Simulation summary

According to DFT-PBEsol, Mn6SiGeC2 [I-42m] (+3% biaxial strain in the (001) plane, other dimensions held) (remark: doubtful) has a density of states within about 0.2 eV of the Fermi level of 0.508 states/eV per atom, a spin polarisation near the Fermi level of -4.87 %, a largest spin moment on one atom of 1.760 μB, an energy relative to the unstrained cell of 30.55 meV/atom and a mean in-plane stress, positive in tension of 14.72 GPa.

According to DFT-PBEsol, La2Cu2Cd [Immm] has a density of states within about 0.2 eV of the Fermi level of 0.775 states/eV per atom.

At the MS-B86bl level, NiAgAl4 [P3m1] (remark: doubtful) shows a density of states within about 0.2 eV of the Fermi level of 0.317 states/eV per atom.

According to DFT (LDA), AgF2 (silver(II) fluoride) [Cmce] (remark: doubtful: a missing or small moment may come from starting with too little spin, or none) has a density of states within about 0.2 eV of the Fermi level of 0.582 states/eV per atom.

According to DFT-r2SCAN, Ti3MoCo2Si3 [Amm2] (+1% biaxial strain in the (001) plane) has a density of states within about 0.2 eV of the Fermi level of 0.561 states/eV per atom, an energy relative to the unstrained cell of 2.959 meV/atom and a mean in-plane stress, positive in tension of 3.418 GPa.

At the DFT-r2SCAN level, Gd2NiAl4Si2 [I4/mmm] shows a density of states within about 0.2 eV of the Fermi level of 0.345 states/eV per atom, a spin polarisation near the Fermi level of -13.51 % and a largest spin moment on one atom of 6.857 μB.

According to DFT-PBEsol, CuAsSe4 [C2/m] has a density of states within about 0.2 eV of the Fermi level of 0.501 states/eV per atom.

According to PBEsol+SOC, WOs2Ni [P4/mmm] has a density of states within about 0.2 eV of the Fermi level of 0.482 states/eV per atom.